First-principles data

Crystal; Symmetry; Case; Theory; Remark; Result
tetragonal thallium indium telluride; I4/mcm; lead replacing indium, 25% Pb; DFT-r2SCAN; -; "unit cell dimension a 8.637 angstrom; cell length c 7.374 angstrom; avg. dopant–NN distance (4 neighbors) 3.015 angstrom; lattice volume change on a per-atom basis 0.789 %"
SrPbF4; R-3m; -; HSE06@PBE; -; computed lowest direct band-gap energy E_dir 6.331 eV
orthorhombic germanium(II) sulfide; -; 2D sheet, 4 layers; optB88-vdW; doubtful; directionally averaged hole effective mass (harmonic mean) 2.441 m_e
powellite (calcium molybdenum oxide); -; (001) face, 8.5 Å film; DFT-PBEsol; -; "average nearest-neighbor distance ⟨d_NN⟩ 1.874 angstrom; slab thickness d between the centres of the outermost atoms 7.492 angstrom; minimum nearest-neighbour distance 1.752 angstrom"
ScSbSeTe2; R3m; 2D sheet, 1 layer; DFT (LDA); doubtful; electron affinity χ 5.12 eV
ordered HgIn0.5Ga1.5Se4; C2; -; DFT-r2SCAN; -; "mean In–neighbor distance (4 nearest neighbors) 2.594 angstrom; mean Ga–neighbor distance (4 nearest neighbors) 2.429 angstrom"
yttrium orthotantalate (YTaO4); P21; (100) face, 10.3 Å film; DFT-PBE; -; "average nearest-neighbor distance ⟨d_NN⟩ 2.006 angstrom; slab thickness d between the centres of the outermost atoms 9.644 angstrom; minimum nearest-neighbour distance 1.844 angstrom"
ordered Mg0.5Zn0.5S0.75Se0.25; P3m1; -; DFT-r2SCAN; -; average volume per atom 21.9 Å^3/atom
Ba4Cu2O3S3; P1; neutral barium-site vacancy (site 4 of 4), 36-atom cell; DFT-r2SCAN; -; "computed largest gap near E_F 0.547 eV; computed HOMO-LUMO energy gap ΔE_HL 0.077 eV"
2H-tungsten(IV) telluride; -; 2D sheet, 3 layers; revTPSS; -; CBM effective mass 0.44 m_e
ordered Hf0.75Zr0.25Se1.75Te0.25; -; 2D sheet; DFT-PBEsol; doubtful; density of electronic states g(E) within roughly 0.4 eV on either side of the Fermi level 0.134 states/eV per atom
Bi3SbTe6; -; sheet; DFT-HSE06; -; ionization potential (IP) 5.63 eV
CoAgAl2; P4/mmm; -; DFT-PBEsol; -; "unit cell dimension a 2.854 angstrom; cell length c 6.686 angstrom"
GeTiO4; Cmmm; (100) face, 9.7 Å film; DFT (LDA); -; computed VBM–CBM gap 0.81 eV
SnBiSbS4; -; 2D sheet; DFT-PBE; -; "unit cell dimension a 4.020 angstrom; z_max − z_min of the atomic positions 9.979 angstrom"
La; -; (10-10) film, about 10 Å thick; DFT-PBEsol; -; "unit cell dimension a 3.668 angstrom; lattice parameter b 5.966 angstrom; average nearest-neighbor distance ⟨d_NN⟩ 3.557 angstrom; z_max − z_min of the atomic positions 7.222 angstrom"